Crystal, Space group, Case, Method, Remark, Result
"initially clean, siloxane-terminated α-quartz SiO2(0001) surface after adsorption of 1.4 HF molecules per nm²", -, "removal of one surface atom as H2O(g), 1.44 nm² cell", rev-vdW-DF2//r2SCAN+rVV10, "not checked against measurements; a rebuilt layer, which a real surface needn't reach; an upper bound", "removal energy at the easiest site found, with any ligands taken from the surface 4.98 eV"
wurtzite AlN with Sc on 33.3% of the cation sites, -, "(0001) film at -2% biaxial strain, one quasi-random Al32Sc16N48 cell", r2SCAN+rVV10, not checked against measurements, piezoelectrically stiffened longitudinal sound velocity along the c axis 9.27 km s⁻¹
hexagonal Os, "P6_3/mmc, hexagonal", "freestanding (0001) thin film (t = 3.02 nm), 14 atomic layers, 300 K, current along [1-100]", RPBE on rescaled r2SCAN geometries, not checked against measurements, ballistic conductance normalised to width 47.0 G₀/nm; specific ballistic conductance Gb/A 1.19 ×10¹⁵ S/m²; (G_bal/A)/(G_bal/A)_bulk 1.07; (σ/τ)/(σ/τ)_bulk at equal constant τ 0.974
gas-phase reaction ZnMeEt → ZnEt + Me, -, -, ωB97M-V//PBE0-D3(BJ), this method missed its lab check, bond dissociation enthalpy at 298 K 305.1 kJ/mol; reaction Gibbs free energy at 298 K and 1 bar 262 kJ/mol; reaction Gibbs free energy at 500 K and 1 bar 230 kJ/mol; reaction Gibbs free energy at 700 K and 1 bar 199 kJ/mol
Mo, -, "diffusion of Mo-site Ge via Mo vacancies, path: the lowest for long-range travel", r²SCAN, the same calculation in PBEsol missed its lab check, "migration volume (positive if pressure raises the barrier) 0.0 Å3; strain derivative of the migration barrier for biaxial strain in the (110) plane (tensile positive), minimum over orientations -54 meV/%; strain derivative of the migration barrier for biaxial strain in the (110) plane (tensile positive), maximum over orientations 45 meV/%; minimum strain derivative of the migration barrier over orientations, uniaxial stress along [100] (tensile strain positive) -21 meV/%; highest change in migration barrier per unit tensile strain over all orientations, uniaxial stress along [100] 10 meV/%"
MgO, Fm-3m, "P on O's site, net spin 1 μB at charge +4 and 0 μB at charge +3", r²SCAN, it has rearranged away from the named sites; one charge is never the lowest (negative U); an unsure charge correction; such energies were too low in their lab check, "vertical optical emission energy, conduction band to defect, charge +4 before capture 3.93 eV; E_abs for hole photoemission to the valence band from q = +4 (vertical) 1.76 eV"
an isolated pair of neutral Cu and Br atoms, -, "lowest electronic state found, head-on collision, by centre-of-mass energy", scalar-relativistic ωB97M-V, not checked against measurements, internuclear separation at closest approach for E = 1 eV 1.650 Å; internuclear separation at closest approach for E = 3 eV 1.582 Å; internuclear separation at closest approach for E = 10 eV 1.438 Å; internuclear separation at closest approach for E = 30 eV 1.244 Å; internuclear separation at closest approach for E = 100 eV 1.002 Å; internuclear separation at closest approach for E = 300 eV 0.797 Å
hydroxylated (-111)-oriented monoclinic HfO2 surface with 2.3 × 10¹⁴ terminal and 2.3 × 10¹⁴ bridging OH per cm², -, "band of the O-H stretch of OH bonded to Hf (one mode per cell) at the reacting site before the step O-H* + Hf(OMe)4 → O-Hf(OMe)3* + MeOH, 1.3 nm² cell", r2SCAN+rVV10, -, "avg. bond length (stretching bonds) 0.961 Å; interatomic force constant along the bond axis, from the Cartesian Hessian 49.7 eV/Å²"